formula, system, functional, remark, result
reaction Ir(MeCp)(chd)* → Ir(cyclo[CH2CHCHCHCHCH])(MeCp)* + H* on Ir(111) precovered with 7.4 O per nm², "1.61 nm² cell, chd: 1,3-cyclohexadiene", harmonic transition-state theory on r2SCAN+rVV10//rev-vdW-DF2, "the same calculation in rev-vdW-DF2 missed its lab check on clean surfaces' barriers; an adsorbed state may be short-lived; may be too fast, as any rise to the separated fragments isn't counted", log10 of the forward rate coefficient in s⁻¹ at 200 °C 10.2; log10 of the forward rate coefficient in s⁻¹ at 300 °C 10.7; log10 of the forward rate coefficient in s⁻¹ at 400 °C 11.1
the reaction Ru(PhEt)(chd)* → Ru(cyclo[C(CHCH3)CHCHCHCHCH])(chd)* + H* on Ru(0001) precovered with 0.6 PhEt per nm², "1.59 nm² cell, PhEt: ethylbenzene, chd: 1,3-cyclohexadiene", harmonic transition-state theory on optB88-vdW//rev-vdW-DF2, "the same calculation in rev-vdW-DF2 missed its lab check on clean surfaces' barriers; may be too fast, as any rise to the separated fragments isn't counted", log10 of the forward rate coefficient in s⁻¹ at 200 °C 10.0; log10 of the forward rate coefficient in s⁻¹ at 300 °C 10.6; log10 of the forward rate coefficient in s⁻¹ at 400 °C 11.0
the reaction MoCp(CO)2* → Mo(CO)2* + (Cp)* on Mo(321), -, harmonic transition-state theory on rev-vdW-DF2, "this method missed its lab check on barriers; the saddle has no imaginary mode on a rigid slab; the barrier may be too low, as DFT didn't follow the whole path; the saddle is mainly another motion than the bond's breaking", "log10 of the forward rate coefficient in s⁻¹ at 200 °C 10.5; log10 of the forward rate coefficient in s⁻¹ at 300 °C 11.0; log10 of the forward rate coefficient in s⁻¹ at 400 °C 11.3; common logarithm of the rate constant of the back reaction in s⁻¹ per site, at 300 °C and unit coverages 6.0"
reaction BN(C(CH3)(NCH(CH3)2))(CH(CH3)2)* → iPr-amd* + B* on Cu(111), "iPr-amd: N,N'-diisopropylacetamidinate", harmonic transition-state theory on rev-vdW-DF2, this method missed its lab check on barriers, "log10 of the forward rate coefficient in s⁻¹ at 200 °C -10.0; log10 of the forward rate coefficient in s⁻¹ at 300 °C -6.1; log10 of the forward rate coefficient in s⁻¹ at 400 °C -3.3; common logarithm of the rate constant of the back reaction in s⁻¹ per site, at 300 °C and unit coverages 11.2"
CHCHC* dissociation to CHC* + CH* on NiSi2(111)-Si, -, harmonic transition-state theory on RPBE//rev-vdW-DF2, a much lower path may exist, "log10 of the forward rate coefficient in s⁻¹ at 200 °C -14.9; log10 of the forward rate coefficient in s⁻¹ at 300 °C -10.0; log10 of the forward rate coefficient in s⁻¹ at 400 °C -6.6; common logarithm of the rate constant of the back reaction in s⁻¹ per site, at 300 °C and unit coverages 2.7"
step from cyclo[CCCH2CHCHCCHCH]* and O* (initial state) to cyclo[CCCHCHCCHCHCH]* and OH* (final state) on the Rh(111) facet, -, harmonic transition-state theory on RPBE//rev-vdW-DF2, -, "log10(k_f/s⁻¹) at 200 °C, per site at unit coverages 1.8; log10(k_f/s⁻¹) at 300 °C, per site at unit coverages 3.9; log10(k_f/s⁻¹) at 400 °C, per site at unit coverages 5.3; common logarithm of the rate constant of the back reaction in s⁻¹ per site, at 300 °C and unit coverages 3.3"
CC(O)CC(CF2)O_ads → CCCC(CF2)O_ads + O_ads on aluminum-terminated theta-phase CuAl2(001), -, harmonic transition-state theory on rev-vdW-DF2, "this method missed its lab check on barriers; the surface itself rearranges; only an estimate, as no saddle converged", "log10 of the forward rate coefficient in s⁻¹ at 200 °C 7.7; log10 of the forward rate coefficient in s⁻¹ at 300 °C 8.7; log10 of the forward rate coefficient in s⁻¹ at 400 °C 9.4; common logarithm of the rate constant of the back reaction in s⁻¹ per site, at 300 °C and unit coverages -6.0"
the reaction COOH* → CO2* + H* on Si-terminated tetragonal MoSi2(112), -, harmonic transition-state theory on optB88-vdW//rev-vdW-DF2, the same calculation in rev-vdW-DF2 missed its lab check on barriers, "log10 of the forward rate coefficient in s⁻¹ at 200 °C 12.5; log10 of the forward rate coefficient in s⁻¹ at 300 °C 12.6; log10 of the forward rate coefficient in s⁻¹ at 400 °C 12.7; common logarithm of the rate constant of the back reaction in s⁻¹ per site, at 300 °C and unit coverages 4.2"
RuCl(CO)* dissociation to RuCl* + CO* on RuAl(100)-Al, -, harmonic transition-state theory on RPBE//rev-vdW-DF2, -, "log10 of the forward rate coefficient in s⁻¹ at 200 °C -4.9; log10 of the forward rate coefficient in s⁻¹ at 300 °C -1.8; log10 of the forward rate coefficient in s⁻¹ at 400 °C 0.3; common logarithm of the rate constant of the back reaction in s⁻¹ per site, at 300 °C and unit coverages 6.3"
the reaction WCl6* + Si* → WCl5* + SiCl* on Si-terminated tetragonal WSi2(112), -, harmonic transition-state theory on RPBE//rev-vdW-DF2, -, "log10(k_f/s⁻¹) at 200 °C, per site at unit coverages 5.1; log10(k_f/s⁻¹) at 300 °C, per site at unit coverages 6.5; log10(k_f/s⁻¹) at 400 °C, per site at unit coverages 7.4; common logarithm of the rate constant of the back reaction in s⁻¹ per site, at 300 °C and unit coverages 3.1"
the reaction CH3C* → CH3* + C* on N/Ti-terminated TiN(100), -, harmonic transition-state theory on r2SCAN+rVV10//rev-vdW-DF2, the same calculation in rev-vdW-DF2 missed its lab check on barriers, "log10 of the forward rate coefficient in s⁻¹ at 200 °C -3.6; log10 of the forward rate coefficient in s⁻¹ at 300 °C -0.6; log10 of the forward rate coefficient in s⁻¹ at 400 °C 1.5; common logarithm of the rate constant of the back reaction in s⁻¹ per site, at 300 °C and unit coverages 3.6"
the reaction Ti(CH3CH(CH3)O)3* → Ti(CH3CH(CH3)O)2* + CH3CH(CH3)O* on Si-terminated C54-TiSi2(111), -, harmonic transition-state theory on r2SCAN+rVV10//rev-vdW-DF2, the same calculation in rev-vdW-DF2 missed its lab check on barriers; no saddle was found on the path, "log10 of the forward rate coefficient in s⁻¹ at 200 °C 1.8; log10 of the forward rate coefficient in s⁻¹ at 300 °C 3.6; log10 of the forward rate coefficient in s⁻¹ at 400 °C 4.9; common logarithm of the rate constant of the back reaction in s⁻¹ per site, at 300 °C and unit coverages 8.0"
the reaction BN(C(CH3)(NCH(CH3)2))(CH(CH3)2)* → iPr-amd* + B* on Co(0001), "iPr-amd: N,N'-diisopropylacetamidinate", harmonic transition-state theory on rev-vdW-DF2, this method missed its lab check on barriers, "log10 of the forward rate coefficient in s⁻¹ at 200 °C -4.6; log10 of the forward rate coefficient in s⁻¹ at 300 °C -1.6; log10 of the forward rate coefficient in s⁻¹ at 400 °C 0.6; common logarithm of the rate constant of the back reaction in s⁻¹ per site, at 300 °C and unit coverages 9.1"
decomposition C2H5* → C2H4* + H* over Al-terminated γ-TiAl(110), -, harmonic transition-state theory on rev-vdW-DF2, this method missed its lab check on barriers, "log10 of the forward rate coefficient in s⁻¹ at 200 °C 3.5; log10 of the forward rate coefficient in s⁻¹ at 300 °C 5.0; log10 of the forward rate coefficient in s⁻¹ at 400 °C 6.1; common logarithm of the rate constant of the back reaction in s⁻¹ per site, at 300 °C and unit coverages 7.3"
the reaction CH3C(CH2)N* → CH3C(CH)N* + H* on Si-terminated Mo3Si(110), -, harmonic transition-state theory on r2SCAN+rVV10//rev-vdW-DF2, the same calculation in rev-vdW-DF2 missed its lab check on barriers, "log10 of the forward rate coefficient in s⁻¹ at 200 °C 4.2; log10 of the forward rate coefficient in s⁻¹ at 300 °C 5.8; log10 of the forward rate coefficient in s⁻¹ at 400 °C 6.9; common logarithm of the rate constant of the back reaction in s⁻¹ per site, at 300 °C and unit coverages 5.7"
the reaction CH2OH* → CHOH* + H* on Al-terminated Al3Ta(110), -, harmonic transition-state theory on rev-vdW-DF2, this method missed its lab check on barriers, "log10 of the forward rate coefficient in s⁻¹ at 200 °C -2.2; log10 of the forward rate coefficient in s⁻¹ at 300 °C 0.4; log10 of the forward rate coefficient in s⁻¹ at 400 °C 2.2; common logarithm of the rate constant of the back reaction in s⁻¹ per site, at 300 °C and unit coverages 8.8"
bond scission step C2H4* → CH2CH* + H* on the Al/Sc-terminated (111) facet of Al3Sc at an initial coverage of 13.8 N* per nm², slab area 1.16 × 10⁻¹⁴ cm² per cell, harmonic transition-state theory on optB88-vdW//rev-vdW-DF2, "the same calculation in rev-vdW-DF2 missed its lab check on clean surfaces' barriers; the surface itself rearranges; the layer rearranges into a lower form than its reference; the layer has a lower arrangement that the search missed; the barrier may be too high, as the path starts above the reactants' lowest state; counts from the reactant's rearranged layer; the top may be too high, as its layer is in a higher form than the reactant's; the layer is metastable", log10 of the forward rate coefficient in s⁻¹ at 200 °C -7.6; log10 of the forward rate coefficient in s⁻¹ at 300 °C -4.0; log10 of the forward rate coefficient in s⁻¹ at 400 °C -1.5